DFT results

compound	symmetry	functional	effective mass m_n* for electrons 21° away from [10−1] [m₀]	m_e* at 18° from b [m₀]	effective mass m_n* for electrons 27° away from [1−11] [m₀]
K2VS3	P-1	r2SCAN+rVV10	1.8	4.6	11